Computed values

Q: What does DFT-PBE give for In3Ga2Al3N8 in P3m1 (-1.2% uniaxial strain along [11-20])?
A: The strain energy E_s is 1.309 meV/atom and the uniaxial stress (+ tensile, − compressive) is -2.631 GPa.

Measurements on AlSb (zincblende, F-43m) find a smallest direct gap of 2.3 eV (0 K, at zone centre).
Task: estimate the GW (G0W0@PBE) result for wurtzite aluminium antimonide in #186.
Answer: calculated smallest direct gap 1.440 eV

Task: estimate the DFT-PBEsol result for MnWSb2 (manganese tungsten antimonide) in #164 (under 3 GPa) (remark: doubtful: the k-mesh, or the interpolation on it, may be too coarse).
Answer: Fermi-level density of states 0.781 states/eV per atom, average Fermi velocity 3.068 10⁵ m/s and spin polarization P close to the Fermi level -45.18 %

Q: What does r²SCAN+D3(BJ)-ATM give for MoSeTe in R3m?
A: The single-crystal elastic constant C13 is 13.07 GPa, the single-crystal elastic constant C33 is 39.38 GPa, the single-crystal elastic constant C44 is 14.87 GPa and the Poisson's ratio (Voigt–Reuss–Hill average) is 0.218.

Q: What does r²SCAN+rVV10 give for Al4In2N3Sb3 in #156 (under 6 GPa)?
A: The volumetric change is -6.617 %.

Task: estimate the DFT-PBE result for Sn3Se2Te in #164.
Answer: wavenumber of the lowest-lying optical phonon at the Brillouin zone centre (negative if imaginary) -40.00 cm⁻¹

Task: estimate the DFT-PBEsol result for NaBiZr2O6 (sodium bismuth zirconium oxide) in #146.
Answer: bulk modulus B 115 GPa

Task: estimate the PBE+SOC result for MoPtSe3Te in #156.
Answer: calculated energy gap 0.0 eV